First-principles data

According to r2SCAN, the recoil ejection of InF from the surface of initially bare amorphous InGaZnO4, then modified (O replaced by 2 F: 7.7 per nm²) (kick along the outward normal to the group InF as a whole with ligands that it shared with its neighbours, which has 2 In-O, 3 In-F and 1 F-Zn bonds to the surface and whose In lies 1.78 Å below the highest atom, 1.16 nm² cell at 0 K) (remark: not checked against measurements; a learned potential made the glass) has an energy to remove a neutral InF fragment to infinity without any relaxation of 9.36 eV.
At the RPBE on r2SCAN geometries level, the recoil ejection of F from the surface of H-capped Si(110) (one H per first-layer Si) functionalized with 7.2 F per nm² by displacement of H (T = 0 K, cell area A = 1.25 nm², outward recoil ⊥ surface, F bound to 1 surface Si, height −0.03 Å relative to the topmost atom) (remark: the same calculation in r2SCAN missed its lab check on differences between elements' cohesive energies) shows an energy to remove a neutral F atom to infinity without relaxation of 5.41 eV.
At the r2SCAN+rVV10 on r2SCAN geometries level, the recoil ejection of Ru from the surface of Ru(0001), with a quarter layer of O in hcp hollows (2×2) (Ru kicked along the outward surface normal, bonded to the surface by 10 Ru-Ru and 1 Ru-O bonds, 1.14 Å beneath the topmost atom, 1.01 nm² supercell, T = 0 K) (remark: the same calculation in r2SCAN missed its lab check on differences between elements' cohesive energies) shows an energy to remove a neutral Ru atom to infinity without relaxation of 9.01 eV.
According to RPBE on r2SCAN geometries, the recoil ejection of O from the surface of initially bare Cu(111), then modified (added O: 9.1 per nm²) (kick along the outward normal to the O atom, which has 3 O-Cu bonds to the surface and is outermost, 0.66 nm² cell at 0 K) (remark: the same calculation in r2SCAN missed its lab check on differences between elements' cohesive energies) has an energy to remove a neutral O atom to infinity without relaxation of 5.68 eV.
At the r2SCAN level, the recoil ejection of Mo from the surface of monolayer MoS₂ with an areal density of 1.4 nm⁻² of Cl substituted on the S sublattice (outward normal recoil of Mo (5 Mo-S, 1 Mo-Cl surface bonds, depth 1.77 Å below the top atom), cell area 1.40 nm², 0 K) (remark: not checked against measurements) shows an energy to remove a neutral Mo atom to infinity without relaxation of 11.00 eV.
At the HSE06 on r2SCAN geometries level, the recoil ejection of Hf from the surface of monoclinic HfO₂(1̄11) with a hydroxylated surface of 2.3 μ1-OH and 2.3 bridging OH per nm², in which 3.1 OH per nm² were replaced by F (outward normal recoil of Hf (6 Hf-O, 1 Hf-F surface bonds, depth 2.01 Å below the top atom), cell area 1.31 nm², 0 K) (remark: not checked against measurements) shows an energy to remove a neutral Hf atom to infinity without relaxation of 25.65 eV.
At the r2SCAN level, the recoil ejection of Al(NH3) from the surface of AlN(0001), with NH2 on three in four of the top Al atoms and NH3 on the rest (kick along the outward normal to the group Al(NH3) as a whole, which has 3 Al-N bonds to the surface and whose Al lies 2.54 Å below the highest atom, 1.00 nm² cell at 0 K) (remark: not checked against measurements) shows an energy to remove a neutral Al(NH₃) fragment to infinity without any relaxation of 14.05 eV.
According to r2SCAN, the recoil ejection of O from the surface of initially bare cubic TaN(100), then modified (N replaced by O: 10.4 per nm²) (topmost O, bonded to 2 Ta atoms of the slab, initial velocity along the outward normal, 0.77 nm² supercell, T = 0 K) (remark: not checked against measurements) has an energy to remove a neutral O atom to infinity without relaxation of 8.72 eV.